Q: What does r²SCAN ΔSCF on r²SCAN+rVV10 geometries give for a surface O atom (bonded to H and 2 Zn; donating an H bond to O; 0.2 Å above the adsorbate-free surface's top heavy atom) beside reacted EtOH (split into C2H5O (on Zn) and H (on O)) on hydroxylated wurtzite ZnO(0001) with a bridging OH density of 5.6 × 10¹⁴ cm⁻² (adsorbed at a surface density of 0.92 × 10¹⁴ per cm²) (remark: the slab has an unscreened polarization field; other products may be lower)?
A: The final-state component of the O 1s CLS (referenced to the substrate line) is 0.89 eV.

Task: estimate the r²SCAN ΔSCF result for Zr on Si's site next to a vacancy of O in α-quartz SiO2 [P3221] (charge +2, atom: O with 3 Si at 1.77 to 1.84 Å, 1.8 Å from the defect) (remark: such values missed their lab check).
Answer: final-state relaxation contribution to the O 1s BE shift from the perfect-lattice value -0.42 eV